Simulation summary

Calculations on a neutral vacant Nb site (Vac_{Nb}) (next to 4 Cr and 4 Nb) in Nb3Cr in Fm-3m, #225 (periodic cell with 32 atoms) with TM yield a density of electronic states g(E) within roughly 0.4 eV on either side of the Fermi level of 1.175 states/eV per atom.